When NbCu3Al2 (P63/mmc, no. 194) is calculated with HSE06, the mean density of states in a window of roughly ±0.4 eV centred on E_F is 0.273 states/eV per atom.
Experiment gives MgTiO3 (hexagonal, R-3) a density of 3.85 g/cm³ (298 K). We ran HSE06 on MgTiO3 (R-3, no. 148) (R-3 order with 62% unlike pairs) and found that its D_calc is 3.840 g cm⁻³, its mean nearest-neighbour distance is 1.875 Å, its lattice parameter along the a axis is 5.092 Å and its unit-cell parameter c is 27.77 Å.
When BeTiIrGa (F-43m, no. 216) is calculated with SCAN, the V/N is 13.1 Å3/atom.
When Er2SbSe (R-3m, no. 166) is calculated with PET-OMat-S (machine-learned potential), the elastic constant C44 is 54.80 GPa, the ν (Hill average) is 0.279, the longitudinal acoustic velocity (polycrystalline average) is 3.618 km/s, the polycrystalline shear wave velocity is 2.002 km/s and the Θ_D (elastic) is 223.7 K.
We ran rev-vdW-DF2 on TiSnNbS6 (P-31c, no. 163) and found that its mean density of states in a window of roughly ±0.4 eV centred on E_F is 0.274 states/eV per atom.
We ran r2SCAN+rVV10 on ordered Sc0.6Ga0.4N (I-4m2, no. 119) and found that its V/N is 13.2 Å3/atom.
We ran DD-PBE0 on MgB2GeO6 (R-3) (at 2 GPa) and found that its calculated electronic band gap is 8.02 eV.
When Ta2MnIr2NiZn2 (P-4m2) is calculated with PBEsol, the mean density of states in a window of roughly ±0.2 eV centred on E_F is 0.421 states/eV per atom.
When Hf2Ti2SnS10 (C2/m, no. 12) (+1.6% biaxial strain in the (100) plane) is calculated with rev-vdW-DF2, the V/N is 21.6 Å3/atom.
We ran PET-OMAD-S (machine-learned potential) on Ga3AlPSb3 (R3m, no. 160) and found that its elastic constant C44 is 25.11 GPa, its ν (Hill average) is 0.277, its empirically predicted hardness H_V is 4.232 GPa, its longitudinal acoustic velocity (polycrystalline average) is 4.277 km/s, its polycrystalline shear wave velocity is 2.377 km/s and its Θ_D (elastic) is 264.5 K.
We ran r²SCAN on TaMo2BC (Pmc21, no. 26) and found that its mean density of states in a window of roughly ±0.2 eV centred on E_F is 0.488 states/eV per atom.
When L12 TiPd3 (Pm-3m) is calculated with SevenNet-l3i5 (machine-learned potential), the lowest optical-branch frequency at the BZ center (negative for an imaginary mode) is 48.83 cm-1.
When GaAl4As5 (I-4m2) (-1% uniaxial strain along [110]) is calculated with PBEsol, the direction-averaged hole mass m_h (harmonic mean) is 0.222 m_0, the elastic strain energy is 0.528 meV atom⁻¹ and the σ (uniaxial, tension positive) is -0.711 GPa.
We ran r²SCAN on Ta2Cr2AlC3 (P63/mmc, no. 194) (remark: doubtful: it includes the strain energy of another functional's geometry) and found that its E_f is -0.42 eV/atom.
When SrPbLa2CoTe2O12 (R3, no. 146) is calculated with r²SCAN, the average electron effective mass is 4.10 m_0.
We ran PET-MAD-S 1.6 (machine-learned potential) on Mg2Sc6N (Fm-3m, no. 225) and found that its longitudinal acoustic velocity (polycrystalline average) is 6.214 km/s, its polycrystalline shear wave velocity is 3.427 km/s and its Θ_D (elastic) is 412.5 K.
We ran PBEsol on Pb3Mg2Se5 (R-3m) and found that its V/N is 25.1 Å3/atom.
When Cr3Fe5 (Cmmm, no. 65) is calculated with optPBE-vdW (remark: doubtful), the E_f is 0.09 eV/atom.
We ran r²SCAN on Mg3Y2Co2 (C2/m, no. 12) (+1.5% biaxial strain in the (010) plane) and found that its lattice parameter along the a axis is 10.23 Å, its unit cell dimension b is 4.103 Å, its unit-cell parameter c is 7.025 Å, its D_calc is 4.204 g cm⁻³, its mean nearest-neighbour distance is 2.618 Å and its minimum first-shell distance around Y is 2.876 Å.
We ran PBEsol+SOC on V2Fe (P-3m1, no. 164) and found that its mean density of states in a window of roughly ±0.2 eV centred on E_F is 0.628 states/eV per atom.
We ran LAK on LaCr4Se8 (R-3m, no. 166) (spins alternating (10-10) planes) (remark: doubtful: it includes the strain energy of another functional's geometry) and found that its energy referenced to the state obtained from a ferromagnetic (FM) initial guess is 62.60 meV per Cr atom.
We ran vdW-DF2 on Y2FeNiGe4 (Amm2, no. 38) and found that its mean density of states in a window of roughly ±0.2 eV centred on E_F is 0.773 states/eV per atom.
When V3GaO8 (Cm, no. 8) (no spin) is calculated with PBEsol, the energy relative to the ferromagnetically initialized configuration is 59.14 meV per V atom.
We ran LDA on Fe3SiTe2 (P63/mmc, no. 194) (remark: doubtful: it includes the strain energy of another functional's geometry) and found that its E_f is -0.17 eV/atom.
We ran HSEsol on CrAs2Se6 (R3, no. 146) and found that its calculated electronic band gap is 0.00 eV.
When Ti4VSn3 (I4/mmm, no. 139) is calculated with r²SCAN, the calculated electronic band gap is 0.00 eV.
We ran MACE-MPA-0 (machine-learned potential) on TiRu3CN3 (P3m1, no. 156) (remark: without LO-TO splitting) and found that its ω_max(Γ) is 491 cm-1.
When CoPd2PtS6 (R-3) is calculated with r²SCAN, the mean density of states in a window of roughly ±0.2 eV centred on E_F is 0.487 states/eV per atom.
When RbKNaSb (P-6m2) is calculated with SCAN, the calculated direct gap E_g,dir is 0.734 eV.
When 2H-YCuO2 (-3% biaxial strain in the (0001) plane) is calculated with r²SCAN, the average electron effective mass is 0.70 m_0.
We ran PBEsol on Hf6ZnBi2 (P-62m, no. 189) and found that its mean density of states in a window of roughly ±0.2 eV centred on E_F is 0.423 states/eV per atom, its G_VRH is 59.86 GPa, its E_VRH is 153.4 GPa, its elastic constant C11 is 201.3 GPa, its elastic constant C12 is 88.87 GPa and its elastic constant C13 is 80.70 GPa.
We ran SevenNet-l3i5 (machine-learned potential) on HgZn4S2Se3 (R3m, no. 160) and found that its E_f is -0.61 eV/atom.